DFT results

We ran HSE on O-site C with added H close to the a-HfO2/a-In2O3 interface (d_int = 2.3 Å (in a-In2O3, from interface #1)) (remark: one site in one model; one charge is only metastable; the glass itself may hold the carrier; the passivant doesn't stay bonded at the defect; a nearby site is lower; a lower state of another sort isn't counted; includes a wider rearrangement of the stack; an unsure charge correction; its depth differs with its charge; this method missed its lab check) and found that its ε(+7/+5) − E_VBM, a-In2O3 is 2.99 eV.